formula & symmetry & system & functional & remark & result & expt. \\
\hline
cubic AuZn (001) & P2_13 & t_film = 5.0 Å & vdW-DF3-opt1 & - & theoretical band gap 0.00 eV & bulk AuZn (CsCl type, Pm-3m): band gap 0 eV (a metal, no gap) \\
cubic Mg3VO4 & Pm-3m & neutral vanadium monovacancy, 32-atom supercell & DFT-r2SCAN & doubtful: the moment doesn't fit the electron count, so bands are partly filled on this k-mesh & net μ_spin per cell 1.418 Bohr magnetons; largest local spin magnetic moment μ_spin 2.427 Bohr magnetons & - \\
orthorhombic barium trisulfide (010) & Aea2 & t_film = 8.6 Å & HISS+SOC & - & electron affinity χ 2.70 eV & - \\
Nb2PtGa3 & P63/mmc & neutral Pt vacancy, 36-atom cell, from the pure elements & DFT-PBEsol & - & ΔEf 2.14 eV & - \\
Ti2Ta2N3 & Fmmm & - & DFT-HSE06 & - & DOS within ~0.4 eV of EF 0.345 states/eV per atom & - \\
tetragonal RuCo3CuAl3 & P4mm & - & DFT-PBEsol & - & DOS within ~0.4 eV of EF 0.716 states/eV per atom; spin polarisation near the Fermi level -35.73 %; largest local spin magnetic moment μ_spin 1.653 Bohr magnetons & - \\
monoclinic In4NPAs2 & Pm & - & DFT (LDA) & - & theoretical ε(lowest unoccupied) − ε(highest occupied) 0.000 eV & - \\
RbLi2BiCl6 & R-3 & Sb substituting for Bi, 1 in 4 & DFT-HSE06 & - & substitution energy 0.69 eV & - \\
D022 Pd3In & - & magnesium at the indium position, 1 in every 8 substituted & DFT-PBEsol & - & DOS within ~0.4 eV of EF 0.624 states/eV per atom & - \\
triclinic BaAgF5 & P-1 & - & DFT-PBEsol & - & formation enthalpy -2.31 eV/atom & - \\
orthorhombic Co5CuAl6 (010) & Cmmm & t_film = 12.1 Å & DFT-PBEsol & - & nearest-neighbor distance averaged over all atoms 2.420 Å; z_max − z_min of the slab's atomic positions 10.43 Å; smallest interatomic separation 2.348 Å & - \\
rhombohedral uranium difluoride dioxide & R-3m & sheet, 2 layers thick & r2SCAN+D3(BJ) & - & electron affinity χ 6.40 eV & - \\
CrPdAg2 & P4/mmm & - & DFT-HSE06 & - & magnetic moment 1.15 μB/atom & - \\
monoclinic Pb3Se2Te (110) & P2/m & t_film = 3.8 Å & DFT-r2SCAN & - & valence band maximum below the vacuum level 4.37 eV & - \\
Zr2BN & Cmcm & (001) surface, 9.5 Å film & DFT-PBEsol & - & work function φ 3.26 eV & - \\
monoclinic Ga4Se3Te3 (010) & Cm & t_film = 4.0 Å & WC & - & electron affinity χ 3.72 eV & - \\
zinc-blende beryllium polonide (110) & F-43m & t_film = 8.2 Å & DFT-HSE06 & - & surface energy γ 0.34 J m-2 & - \\
hexagonal La3Rh2CuIn3 & P-62m & - & DFT-PBEsol & - & formation enthalpy -0.63 eV/atom & - \\
Ga5P4As & I-4m2 & - & DFT-r2SCAN & - & V/N 20.7 Å³/atom & - \\
MgCN2 & P63/mmc & (11-20) surface, 6.5 Å film & DFT-HSE06 & - & surface energy γ 0.67 J m-2 & - \\
triclinic Sc2Mo2C3 & P-1 & - & DFT-HSE06 & - & theoretical band gap 0.00 eV & - \\
orthorhombic BaAg5Zn2 (010) & Immm & t_film = 11.4 Å & BLYP & doubtful: it includes the strain energy of another functional's geometry & surface energy γ 0.62 J m-2 & - \\
monoclinic Pb6S2SeTe3 & C2/m & - & vdW-DF2 & doubtful: it includes the strain energy of another functional's geometry & formation enthalpy -0.52 eV/atom & - \\
orthorhombic lead disulfide & Pnnm & - & MACE-MPA-0 (machine-learned potential) & - & V/N 28.5 Å³/atom & - \\